First-principles data

formula, space group, method, result
CaZnGa, C2/m, r2SCAN meta-GGA, worst-axis ρ0λ 24.2 ×10⁻¹⁶ Ω m²
MoMnIr₆, P4/mmm, r2SCAN meta-GGA, number of 4d electrons per molybdenum atom in filled states 5.1; DOS-weighted average of E − EF over occupied Mo 4d states -3.65 eV; number of 3d electrons per manganese atom in filled states 5.5; DOS-weighted average of E − EF over occupied Mn 3d states -2.94 eV; number of 5d electrons per iridium atom in filled states 7.9; DOS-weighted average of E − EF over occupied Ir 5d states -3.58 eV
NbSn₂, Fddd, r2SCAN meta-GGA, position of the reflectivity dip 500 nm; reflectance at the dip 48 %
Cu(BF₄)F, C2/c, r2SCAN meta-GGA, m*_DOS (electrons) 15 m_e; Nc at 300 K 1.4e+21 cm⁻³; E(next same-spin CB) − E(lowest CB) 4.17 eV; hole mass 18 m_e; mdh* 23 m_e; VB effective density of states at 300 K 2.9e+21 cm⁻³
BaPtO₃, C2/m, r2SCAN meta-GGA, ΔE_hull 29 meV per atom; cohesive energy 4.96 eV atom⁻¹; density 8.66 g/cc; formation energy with SOC -1.725 eV atom⁻¹
Cs₂CuBr₄, P4/mmm, r2SCAN+rVV10 shifted to the HSE06 gap, computed absorption onset energy minus bandgap 0.03 eV; direct optical absorption onset E_onset at 10 μm⁻¹ 2.32 eV; coefficient of direct absorption for 589 nm light 0.00 per μm; ideal PCE at 0.5 μm absorber thickness (direct transitions only) 9.2 %
ScMgAg, P6̄2m, r2SCAN meta-GGA, "bare plasma frequency ωpl 3.82 eV; Fermi velocity vF (rms) 3.70 ×10⁵ m/s; ρ·λ 13.9 ×10⁻¹⁶ Ω m²; lowest plasma frequency ωp 3.27 eV; ωp,max 4.72 eV; resistivity × MFP along the best axis 8.77 ×10⁻¹⁶ Ω m²"
C₉H₁₂BrN₃O₄S, P1̄, r2SCAN + spin-orbit coupling, SOC-corrected r2SCAN band gap 2.80 eV
RbAu₃S₂, P3̄m1, r2SCAN shifted to the HSE06 gap + spin-orbit coupling, n(E ⊥ c) at 589 nm 3.00; refractive index at 589 nm for light polarized along c 2.51
Ba₂NiRhO₆, Fm3̄m, r2SCAN+U, band-gap shift per unit pressure 12.0 meV/GPa; computed slope of Eg versus the natural logarithm of volume -1.67 eV; computed change in the smallest direct energy gap per unit volumetric strain -2.18 eV; d(log moment)/d(log volume) 0.10; bulk modulus under hydrostatic loading 139 GPa
K₂Ag₂SnTe₄, Fmm2, r2SCAN+rVV10, m*_DOS (electrons) 0.37 m_e; Nc at 300 K 5.6e+18 cm⁻³; energy separation to the next conduction band 1.89 eV; hole mass 0.56 m_e; mdh* 0.83 m_e; VB effective density of states at 300 K 1.9e+19 cm⁻³
KHg₂VBr₈, P1̄, r2SCAN+rVV10 shifted to the HSE06 gap, computed absorption onset energy minus bandgap 0.05 eV; direct optical absorption onset E_onset at 10 μm⁻¹ 3.81 eV; coefficient of direct absorption for 589 nm light 0.00 per μm; ideal PCE at 0.5 μm absorber thickness (direct transitions only) 4.4 %
Ba₃IrO₆, C2/m, HSE06 hybrid DFT, computed minimum direct band gap 2.05 eV
Tl₂BaThS₄, P2/m, r2SCAN+rVV10 shifted to the HSE06 gap, n∞ 2.52; optical dielectric constant 6.33; refractive index at 589 nm 2.72; double refraction at long wavelengths 0.089; Δn(589 nm) 0.136; direct optical absorption onset E_onset at 1 μm⁻¹ 2.65 eV
Rb₂MgH₃F, Immm, r2SCAN meta-GGA, ΔE_hull 12 meV per atom; cohesive energy 2.66 eV atom⁻¹; density 3.00 g/cc
SrAg₆Sn₆, Immm, r2SCAN meta-GGA, dNN(Sn–Sn) 2.92 Å; Ag–Sn nearest-neighbor distance 2.94 Å; Sr–Sn nearest-neighbor distance 3.36 Å
Eu₇Cl₂F₁₂, P6̄, HSE06 hybrid DFT, computed bandgap energy 2.99 eV
Sr2Pt3AuBi4, P-4m2, r2SCAN+rVV10, number of 5d electrons per platinum atom in filled states 9.2; DOS-weighted average of E − EF over occupied Pt 5d states -3.14 eV; number of 5d electrons per gold atom in filled states 9.7; DOS-weighted average of E − EF over occupied Au 5d states -4.83 eV; number of 6s electrons per bismuth atom in filled states 1.8; DOS-weighted average of E − EF over occupied Bi 6s states -11.28 eV
NiPtGe₂, Pmn2₁, r2SCAN meta-GGA, Pt–Ge nearest-neighbor distance 2.41 Å; Ni–Ge nearest-neighbor distance 2.44 Å
Y2Zn2GeSi, Pmmn, r2SCAN meta-GGA, Re εr at 633 nm wavelength 9.6; imaginary part of the dielectric constant at a wavelength of 633 nm 19
LiSc₂TaN₄, Fmm2, r2SCAN meta-GGA, valence-band separation Ev1 − Ev2 1.61 eV
Ba2Rh2Si, C2/c, r2SCAN meta-GGA, volume 25.0 Å³ per atom
HfZn₂Sn, P4/mmm, r2SCAN meta-GGA, Re εr at 633 nm wavelength 9.1; imaginary part of the dielectric constant at a wavelength of 633 nm 23
Ti₆Ni₅Pd, C2/m, r2SCAN meta-GGA, mean Bader effective charge QB of Ti 1.29 e; mean Bader effective charge QB of Ni -1.25 e; mean Bader effective charge QB of Pd -1.46 e
NaAg₃S₂, Fd3̄m, r2SCAN meta-GGA, band-gap shift per unit pressure 37.2 meV/GPa; computed slope of Eg versus the natural logarithm of volume -1.30 eV; computed change in the smallest direct energy gap per unit volumetric strain -1.30 eV; bulk modulus under hydrostatic loading 34.9 GPa
CuNiFeF₆, P4₂nm, r2SCAN+U, m*_DOS (electrons) 5.6 m_e; Nc at 300 K 3.3e+20 cm⁻³; E(next same-spin CB) − E(lowest CB) 0.00 eV; separation between the spin-up and spin-down conduction band minima 2.52 eV; hole mass 10 m_e; mdh* 12 m_e
C₁₆H₁₄CoN₂O₅, P1̄, r2SCAN+rVV10, m*_DOS (electrons) 8.6 m_e; Nc at 300 K 6.3e+20 cm⁻³; E(next same-spin CB) − E(lowest CB) 0.03 eV; mdh* 23 m_e; VB effective density of states at 300 K 2.7e+21 cm⁻³; energy separation to the next valence band of the same spin 0.01 eV
C₁₄H₁₆AlNS₂, P1̄, r2SCAN+rVV10, electric field gradient Vzz at N -4.56 ×10²¹ V/m²; asymmetry parameter η of the N EFG tensor 0.86; magnitude of e²qQ/h at the N site 2.26 MHz; highest NQR transition frequency for N 2.18 MHz; electric field gradient Vzz at Al 6.68 ×10²¹ V/m²; asymmetry parameter η of the Al EFG tensor 0.16
Mg4ZnIn5, P-1, r2SCAN meta-GGA, formation energy per atom -0.08 eV atom⁻¹
Ca₃LaCo₈P₈, P4/mmm, r2SCAN meta-GGA, Co–P nearest-neighbor distance 2.21 Å; Ca–P nearest-neighbor distance 3.00 Å; La–P nearest-neighbor distance 3.16 Å
C15H13ClN2OS, P-1, r2SCAN+rVV10, magnitude of e²qQ/h at the S site 33.5 MHz; highest NQR transition frequency for S 18.0 MHz; electric field gradient Vzz at Cl 34.7 ×10²¹ V/m²; asymmetry parameter η of the Cl EFG tensor 0.11; magnitude of e²qQ/h at the Cl site 68.5 MHz; highest NQR transition frequency for Cl 34.3 MHz
La₂Pd₆Al, R3̄m, r2SCAN meta-GGA, spectral reflectance R(λ) at 450 nm 52 %; spectral reflectance R(λ) at 550 nm 52 %; spectral reflectance R(λ) at 633 nm 46 %; spectral reflectance R(λ) at 650 nm 46 %